Computed values

amorphous Si3N4 with 4.3 F and 4.3 NH per nm², etch step (*N)2(*NH)SiF + HF(g) + NH3(g) → (*N)2SiF2···*NH2 + NH3(g) (HF adding across the Si-N back bond (to *NH), with NH3 as the proton's relay), at the Si that starts bonded to F at 1.59, N at 1.69, N at 1.80 and N at 1.84 Å, 1.16 nm² cell by r2SCAN+rVV10 (remark: its edge-sharing tetrahedra may be unusually reactive; one patch of a glass that a learned potential made; one site of one small amorphous model; other bonds change too; the surface is metastable, as it has a lower form) => ΔE_ZPE (separated reactants → separated products) 0.15 eV
initially clean α-MoO3(010) surface after adsorption of 10.8 HF molecules per nm², removal of one surface atom as H2O(g), 1.29 nm² cell by r2SCAN+rVV10 (remark: not checked against measurements; a rebuilt layer, which a real surface needn't reach; an upper bound; the slab may be too thin) => removal energy of the most easily removed site found, with surface species providing any ligands 0.93 eV
MoP in P-6m2, Ag diffusion via vacancies, on Mo's site, paired with a vacancy of Mo by DFT (r2SCAN) (remark: not checked against measurements; a structure wasn't relaxed in its final electronic state) => impurity–vacancy binding energy (positive if attractive) 0.27 eV
a-InGaZnO (In:Ga:Zn = 1:4:1), Zn atom (bonded to 4 O; 3.24 Å from the defect) at an O vacancy holding one H (charge -1; as H on metal; the missing O was bonded to 1 In and 2 Ga; nearest metals Ga at 1.8 Å, Ga at 2.0 Å, In at 2.5 Å, Zn at 3.3 Å and Ga at 3.4 Å) by HSE06 on r2SCAN geometries (remark: such values missed their lab check; a learned potential made the glass; it may ionize in a larger cell; metals trap two of the electrons, and in HSE06 such forms are almost never as stable as charge +1) => zinc-67 quadrupolar coupling C_Q -26.8 MHz